Task: estimate the HSE result for a complex of a Na interstitial defect and N incorporated on the O sublattice ($\mathrm{Na_{i}}$–$\mathrm{N_{O}}$) in low quartz (silica) (+1 charge state, S = 1/2, symmetry close to C1).
Answer: summed spin population Σρ(N) 0.88 electrons, summed spin population Σρ(Na) 0.00 electrons, summed spin population Σρ(O) 0.11 electrons and summed spin population Σρ(Si) 0.01 electrons